DFT results

NiIn intermetallic (space group P6/mmm), at the lattice parameters of CuIn; r2SCAN; softest optical mode frequency at q = 0 (negative if unstable) 78.00 cm-1
WTiRuNi (space group Pmmm); PBEsol; density of states within about 0.2 eV of the Fermi energy 0.917 states/eV per atom; mean magnitude of the group velocity on the Fermi surface 4.230 10⁵ m/s; arithmetic mean of the Voigt and Reuss shear moduli 73.25 GPa; polycrystalline Young's modulus (Hill) 200.1 GPa; intraband plasma frequency ωp (isotropic average) 6.293 eV; direction-averaged resistivity scaling figure of merit (ρ0λ) 6.059 10⁻¹⁶ Ω m²
strontium gold phosphide SrAu4P2 (space group R-3m); PBEsol; heat of formation -0.3 eV per atom
SiS2 (space group Pna21), (001)-plane biaxial strain: -0.75%; PBEsol; softest optical mode frequency at q = 0 (negative if unstable) 88.62 cm-1
NbCu (space group Pmmn); PET-MAD-S 1.6 (machine-learned potential) (remark: doubtful: it relaxed to a cell whose proportions differ from the given one's by over 8%); softest optical mode frequency at q = 0 (negative if unstable) 120.0 cm-1
ordered Cd0.5Hg0.5Se (space group Cm), (001)-plane biaxial strain: -0.75%; r2SCAN; a-axis lattice constant 15.97 Å; lattice parameter b 4.328 Å; c 7.567 Å; calculated density 6.729 g/cm3; mean nearest-neighbor separation 2.656 Å; shortest bond length from Cd to its first coordination sphere 2.650 Å
calcium mercury bromide CaHgBr2 (space group R-3m); PBEsol; harmonic mean of the directional hole effective masses 1.367 mₑ; elastic stiffness coefficient c11 19.92 GPa; elastic stiffness coefficient c12 4.55 GPa; elastic stiffness coefficient c13 1.13 GPa; elastic stiffness coefficient c33 6.71 GPa
ordered Ti0.5Hf0.5Ir (space group P4/mmm); MS1; heat of formation -0.9 eV per atom
strontium aluminum bismuth oxide Sr2AlBiO6 (space group I4/m); HSE06; heat of formation -2.3 eV per atom
ordered Ta0.25Nb0.75Mo (space group Pmmm); SCAN+rVV10; mean atomic volume 16 Å³/atom
B2 RhIn, (110)-plane biaxial strain: +0.8%; r2SCAN; calculated density 10.91 g/cm3; mean nearest-neighbor separation 2.767 Å; shortest bond length from Rh to its first coordination sphere 2.767 Å; distance from Rh to its farthest first-shell neighbor 2.797 Å; perpendicular strain ε⊥ along the (110) normal -0.841 %
Ta2Ti2CN (space group Imm2); r2SCAN; calculated density 9.997 g/cm3; mean nearest-neighbor separation 2.074 Å; a-axis lattice constant 4.253 Å; lattice parameter b 4.290 Å; c 8.804 Å; average of the 3 shortest interatomic distances from the Ti site 2.112 Å
In2AlPSb2 (space group I-4m2); PBEsol+D3; mean atomic volume 29 Å³/atom
Hf4PdHg intermetallic (space group P4/mmm); HSE06; softest optical mode frequency at q = 0 (negative if unstable) 53.49 cm-1
magnesium tin oxide MgSnO3 (space group Cmcm); r2SCAN; mean atomic volume 11 Å³/atom
TaV2Mo3 intermetallic (space group Cmmm); PBEsol; mean atomic volume 15 Å³/atom
yttrium rhodium silicide Y2RhSi2 (space group P4/mbm); PBEsol (remark: without LO-TO splitting); ω_max(Γ) 390 cm-1
ZrNiSb (space group P63mc); PBEsol; electron-phonon resistivity at 300 K 42 micro-ohm cm
TiPtCuAl intermetallic (space group F-43m); r2SCAN+rVV10; density of states within about 0.2 eV of the Fermi energy 0.360 states/eV per atom; mean magnitude of the group velocity on the Fermi surface 2.738 10⁵ m/s; intraband plasma frequency ωp (isotropic average) 1.865 eV; direction-averaged resistivity scaling figure of merit (ρ0λ) 34.20 10⁻¹⁶ Ω m²
In4As3Bi (space group P-43m); GFN1-xTB (tight binding); mean atomic volume 31 Å³/atom
In3O2 (space group R-3m); WC; density of states within about 0.2 eV of the Fermi energy 0.371 states/eV per atom
Sc4Bi2AsTe (space group Cmmm); SG4; density of states within about 0.2 eV of the Fermi energy 0.388 states/eV per atom
ordered Si1.5Ge0.5C3 (space group Cm); vdW-DF3-opt2 (remark: doubtful: it includes the strain energy of another functional's geometry); heat of formation 0.7 eV per atom
W3S8O (space group Cmmm); AM05; density of states within about 0.4 eV of the Fermi energy 0.542 states/eV per atom
Sr3AlO4F (space group I4/mcm); HSE06; theoretical Eg (direct) 6.305 eV
calcium zinc mercury arsenide Ca2ZnHgAs2 (space group Cm); HISS; mean atomic volume 24 Å³/atom
nickel zinc germanide NiZnGe (space group Pmmm); PBEsol (remark: without LO-TO splitting); ω_max(Γ) 280 cm-1
cadmium selenide CdSe (space group I4/m); HSE06; theoretical Eg (direct) 1.660 eV [lab value: CdSe (P63mc): band gap 1.74 eV (300 K)]
niobium copper germanide Nb2CuGe (space group P4/mmm); PBEsol; elastic stiffness coefficient c13 152.5 GPa; elastic stiffness coefficient c33 239.9 GPa; elastic stiffness coefficient c44 110.5 GPa; Poisson's ratio νH in the Hill approximation 0.368
IrGeTe4 (space group P-1); r2SCAN; density of states within about 0.4 eV of the Fermi energy 0.429 states/eV per atom; frequency of the highest optical mode at Γ in the computed cell 189.5 cm-1
Co3NiCu8 intermetallic (space group P-3m1); PBEsol; elastic stiffness coefficient c13 105.0 GPa; elastic stiffness coefficient c33 329.2 GPa; elastic stiffness coefficient c44 62.71 GPa; frequency of the highest optical mode at Γ in the computed cell 283.0 cm-1; largest local spin magnetic moment μ_spin 1.500 μB; ΔH_mix relative to NiCu2 (P-3m1) and CoCu2 (P-3m1) 7.910 meV per atom
KHg2AlS4 (space group I222), at 1.5 GPa; PBEsol (remark: without LO-TO splitting); ω_max(Γ) 444 cm-1